Calculations on the etch step (*Si)2SiCl2 + HCl(g) → (*Si)SiCl3 + *SiH (HCl breaking the Si-Si back bond; once the site has reacted with 1 HCl) on (111) surface of silicon with one H atop every top-layer Si atom (1.15 nm^2 surface supercell) with r2SCAN+rVV10 yield a length of the newly formed Si-Cl bond in the product of 2.05 Å and a length of the newly formed Si-H bond in the product of 1.48 Å.